scalar-relativistic r2SCAN run on an isolated pair of neutral Co and Tl atoms, lowest electronic state found, relative to the separate atoms (remark: not checked against measurements) finished: interaction energy (0.8 Å apart) = 468.0 eV, interaction energy (0.9 Å apart) = 287.9 eV